We ran ωB97X-D3(BJ) on gas-phase CH3OH activation by Ir(acac)(CO)2 via oxidative addition to form IrH(CH3O)(acac)(CO)2 (acac: acetylacetonate) and found that its activation entropy at 298 K and 1 bar (from separated reactants, singlet path) is -155.6 J/(mol K) and its zero-point contribution to the activation enthalpy (from separated reactants, singlet path) is -8.6 kJ/mol.

When the gas-phase protolysis WH2Cp2 + CH3OH → WH2(CH3O)Cp + CpH is calculated with ωB97X-D3(BJ), the activation entropy at 298 K and 1 bar (from separated reactants, singlet path) is -170.0 J/(mol K) and the zero-point contribution to the activation enthalpy (from separated reactants, singlet path) is -6.4 kJ/mol.

When the gas-phase reaction WCl5 + SiH(NH2)3 → WHCl4 + SiCl(NH2)3 (second reactant: a molecular model of a hydride on nitride; surface modeled: silicon nitride) is calculated with ωB97X-D3(BJ) (remark: another of the model's groups binds in the highest saddle, which may lie too low), the activation entropy at 298 K and 1 bar (from separated reactants, doublet path) is -210.3 J/(mol K) and the zero-point contribution to the activation enthalpy (from separated reactants, doublet path) is 15.1 kJ/mol.

When the gas-phase insertion reaction of SiCl2 with GeH4 giving GeH3SiHCl2 is calculated with ωB97X-D3(BJ), the activation entropy at 298 K and 1 bar (from separated reactants, singlet path) is -135.9 J/(mol K) and the zero-point contribution to the activation enthalpy (from separated reactants, singlet path) is 2.5 kJ/mol.

We ran ωB97X-D3(BJ) on the gas-phase protolysis CoCp(CO)2 + HCOOH → Co(HCOO)(CO)2 + CpH and found that its activation entropy at 298 K and 1 bar (from separated reactants, singlet path) is -169.9 J/(mol K) and its zero-point contribution to the activation enthalpy (from separated reactants, singlet path) is -12.5 kJ/mol.

We ran ωB97X-D3(BJ) on the gas-phase reaction Si(CH3)3(OCH3) + Si(OCH3)(OSiH3)3 → Si(CH3)3(OSi(OSiH3)3) + CH3OCH3 (second reactant: a molecular model of a methoxy group; surface modeled: silica) and found that its activation entropy at 298 K and 1 bar (from separated reactants, singlet path) is -226.9 J/(mol K) and its zero-point contribution to the activation enthalpy (from separated reactants, singlet path) is 2.9 kJ/mol.

We ran ωB97X-D3(BJ) on the reaction Si(CH3)4(g) + SiH4(g) → CH3Si(CH3)2SiH3(g) + CH4(g) and found that its activation entropy at 298 K and 1 bar (from separated reactants, singlet path) is -119.9 J/(mol K) and its zero-point contribution to the activation enthalpy (from separated reactants, singlet path) is -0.8 kJ/mol.

When the gas-phase oxidative addition Rh(MeCp) + H2O → RhH(MeCp)(OH) is calculated with ωB97X-D3(BJ), the activation entropy at 298 K and 1 bar (from separated reactants, singlet path) is -156.5 J/(mol K) and the zero-point contribution to the activation enthalpy (from separated reactants, singlet path) is -2.5 kJ/mol.

We ran ωB97X-D3(BJ) on the reaction Hf(CH3O)4(g) + Si2H6(g) → Hf(CH3O)3(SiH3)(g) + SiH3OCH3(g) and found that its activation entropy at 298 K and 1 bar (from separated reactants, singlet path) is -183.5 J/(mol K) and its zero-point contribution to the activation enthalpy (from separated reactants, singlet path) is 9.7 kJ/mol.

We ran ωB97X-D3(BJ) on the gas-phase protolysis Ru(EtCp)2 + HI → Ru(EtCp)I + EtCpH (EtCpH: 1-ethylcyclopentadiene) and found that its activation entropy at 298 K and 1 bar (from separated reactants, singlet path) is -147.2 J/(mol K) and its zero-point contribution to the activation enthalpy (from separated reactants, singlet path) is 12.7 kJ/mol.

We ran ωB97X-D3(BJ) on gas-phase protolytic ligand exchange between TiI4 and (CH3)2NNH2 forming Ti(CH3N(CH3)NH)I3 and HI and found that its activation entropy at 298 K and 1 bar (from separated reactants, singlet path) is -183.6 J/(mol K) and its zero-point contribution to the activation enthalpy (from separated reactants, singlet path) is 1.0 kJ/mol.

We ran ωB97X-D3(BJ) on the reaction GeH4(g) + Si2H6(g) → GeH3SiH3(g) + SiH4(g) and found that its activation entropy at 298 K and 1 bar (from separated reactants, singlet path) is -127.2 J/(mol K) and its zero-point contribution to the activation enthalpy (from separated reactants, singlet path) is 2.9 kJ/mol.